DFT results

harmonic transition-state theory on optB88-vdW//rev-vdW-DF2 run on Si2H6* → SiH3SiH2* + H* on Ru(10-15) with 2.4 Me-amd per nm², 1.69 nm² cell, Me-amd: N,N'-dimethylacetamidinate (remark: the same calculation in rev-vdW-DF2 missed its lab check on clean surfaces' barriers; an adsorbate has partly split; an adsorbed state may be short-lived; it may split as it lands) finished: log10 of the forward rate constant in s⁻¹ (200 °C) = 13.0, log10 of the forward rate constant in s⁻¹ (300 °C) = 13.1, log10 of the forward rate constant in s⁻¹ (400 °C) = 13.1
harmonic transition-state theory on RPBE//rev-vdW-DF2 run on acac formation from Hacac* with H left on the surface (Hacac* → acac* + H*) on Al/Ru-terminated RuAl(110), Hacac: acetylacetone (enol), acac: acetylacetonate finished: log10 of the forward rate constant in s⁻¹ (200 °C) = 10.3, log10 of the forward rate constant in s⁻¹ (300 °C) = 10.8, log10 of the forward rate constant in s⁻¹ (400 °C) = 11.2, log10 of the backward rate constant in s⁻¹ (300 °C, per site at unit coverages) = 3.2, log10 of the reaction probability per collision from the gas (300 °C) = -9.5
harmonic transition-state theory on rev-vdW-DF2 run on the reaction Ir(CH2CHCH2)(CO)3* → Ir(CO)3* + CH2CHCH2* on Ir(211) precovered with 2.2 CH2CHCH2 per nm², 1.82 nm² cell (remark: this method missed its lab check on clean surfaces' barriers; it may split as it lands; only an estimate, as no saddle converged; may be too fast, as any rise to the separated fragments isn't counted) finished: log10 of the forward rate constant in s⁻¹ (200 °C) = 7.8, log10 of the forward rate constant in s⁻¹ (300 °C) = 8.7, log10 of the forward rate constant in s⁻¹ (400 °C) = 9.3
harmonic transition-state theory on RPBE//rev-vdW-DF2 run on Mo(CH2CHCH2)4(a) → Mo(CH2CHCH2)3(CH2CHCH)(a) + H(a) on the Mo(110) surface with a preadsorbed oxygen density of 11.4 atoms/nm², 1.75 nm² of surface per periodic cell (remark: the layer has a lower arrangement that the search missed; the layer rearranges into a higher form than its reference, and a lower one may exist; a lower path may have been missed; may be too fast, as any rise to the separated fragments isn't counted; the reactant is unbound in this method, so this means little) finished: log10 of the forward rate constant in s⁻¹ (200 °C) = -4.3, log10 of the forward rate constant in s⁻¹ (300 °C) = -1.2, log10 of the forward rate constant in s⁻¹ (400 °C) = 1.0
harmonic transition-state theory on rev-vdW-DF2 run on reaction Rh(acac)(cod)* → Rh(CH3C(O)CHC(CH2)O)(cod)* + H* on Rh(111) precovered with 10.2 Si per nm², 1.57 nm² cell, acac: acetylacetonate, cod: 1,5-cyclooctadiene (remark: this method missed its lab check on clean surfaces' barriers; a bond is so stretched that an adsorbate may be little more than its pieces; an adsorbed state may be short-lived; may be too fast, as any rise to the separated fragments isn't counted) finished: log10 of the forward rate constant in s⁻¹ (200 °C) = 1.1, log10 of the forward rate constant in s⁻¹ (300 °C) = 3.2, log10 of the forward rate constant in s⁻¹ (400 °C) = 4.6
harmonic transition-state theory on r²SCAN+rVV10//rev-vdW-DF2 run on reaction NiCp2* → Ni(Cp)* + (Cp)* on Ni/Si-terminated NiSi(111) precovered with 1.3 (Cp) per nm², 1.54 nm² of surface per periodic cell (remark: the same calculation in rev-vdW-DF2 missed its lab check on clean surfaces' barriers; the saddle is mainly another motion than the bond's breaking; may be too fast, as any rise to the separated fragments isn't counted) finished: log10 of the forward rate constant in s⁻¹ (200 °C) = 2.9, log10 of the forward rate constant in s⁻¹ (300 °C) = 4.9, log10 of the forward rate constant in s⁻¹ (400 °C) = 6.3
harmonic transition-state theory on optB88-vdW//rev-vdW-DF2 run on the reaction Mo(PF3)* → Mo* + PF3* on Si-terminated hexagonal MoSi2(10-11) (remark: the same calculation in rev-vdW-DF2 missed its lab check on barriers; only an estimate, as no saddle converged) finished: log10 of the forward rate constant in s⁻¹ (200 °C) = 1.9, log10 of the forward rate constant in s⁻¹ (300 °C) = 4.0, log10 of the forward rate constant in s⁻¹ (400 °C) = 5.4, log10 of the backward rate constant in s⁻¹ (300 °C, per site at unit coverages) = 5.9
harmonic transition-state theory on optB88-vdW//rev-vdW-DF2 run on surface reaction CH3CH(CH3)NCHCH_ads → CH3CH(CH3)N_ads + C2H2_ads on Ni2Al3(10-11), Al termination (remark: the same calculation in rev-vdW-DF2 missed its lab check on barriers) finished: log10 of the forward rate constant in s⁻¹ (200 °C) = 0.3, log10 of the forward rate constant in s⁻¹ (300 °C) = 2.5, log10 of the forward rate constant in s⁻¹ (400 °C) = 4.1, log10 of the backward rate constant in s⁻¹ (300 °C, per site at unit coverages) = -3.6
harmonic transition-state theory on r²SCAN+rVV10//rev-vdW-DF2 run on dissociation of adsorbed HCHO into adsorbed CH2 and O on the Si/Ti-terminated Ti5Si3(0001) surface (remark: the same calculation in rev-vdW-DF2 missed its lab check on barriers; run without spin, with rev-vdW-DF2's change with spin added; the program warned about an electronic state) finished: log10 of the forward rate constant in s⁻¹ (200 °C) = 6.8, log10 of the forward rate constant in s⁻¹ (300 °C) = 8.0, log10 of the forward rate constant in s⁻¹ (400 °C) = 8.7, log10 of the reaction probability per collision from the gas (300 °C) = 0.0
harmonic transition-state theory on RPBE//rev-vdW-DF2 run on the reaction CH3CH* → CH2CH* + H* on Al-terminated D023-ZrAl3(110) finished: log10 of the forward rate constant in s⁻¹ (200 °C) = -0.4, log10 of the forward rate constant in s⁻¹ (300 °C) = 1.8, log10 of the forward rate constant in s⁻¹ (400 °C) = 3.5, log10 of the backward rate constant in s⁻¹ (300 °C, per site at unit coverages) = 5.7
harmonic transition-state theory on optB88-vdW//rev-vdW-DF2 run on reaction Sc(N(CH3)2)2* → Sc(CH3NCH2)(N(CH3)2)* + H* on Sc/Si-terminated ScSi(010) (axes c < a < b) (remark: the same calculation in rev-vdW-DF2 missed its lab check on barriers; the barrier may be too low, as DFT didn't follow the whole path) finished: log10 of the forward rate constant in s⁻¹ (200 °C) = 8.6, log10 of the forward rate constant in s⁻¹ (300 °C) = 9.3, log10 of the forward rate constant in s⁻¹ (400 °C) = 9.9, log10 of the backward rate constant in s⁻¹ (300 °C, per site at unit coverages) = 3.1
harmonic transition-state theory on optB88-vdW//rev-vdW-DF2 run on reaction Cu(dmap)2* → Cu(CH3N(CH2)CH2CH(CH3)O)(dmap)* + H* on Al/Cu-terminated θ-CuAl2(101), dmap: 1-dimethylamino-2-propoxide (remark: the same calculation in rev-vdW-DF2 missed its lab check on barriers; a bond is so stretched that an adsorbate may be little more than its pieces; it probably has a faster way to split) finished: log10 of the forward rate constant in s⁻¹ (200 °C) = -8.4, log10 of the forward rate constant in s⁻¹ (300 °C) = -4.9, log10 of the forward rate constant in s⁻¹ (400 °C) = -2.3
harmonic transition-state theory on RPBE//rev-vdW-DF2 run on reaction Co(acac)* + H* → Co* + Hacac* on Co/Si-terminated CoSi2(110), Hacac: acetylacetone (enol), acac: acetylacetonate (remark: the saddle is only one stage's, and another may be higher; DFT didn't follow the whole path) finished: log10 of the forward rate constant in s⁻¹ (200 °C, per site at unit coverages) = -1.5, log10 of the forward rate constant in s⁻¹ (300 °C, per site at unit coverages) = 1.1, log10 of the forward rate constant in s⁻¹ (400 °C, per site at unit coverages) = 2.9, log10 of the backward rate constant in s⁻¹ (300 °C, per site at unit coverages) = 0.6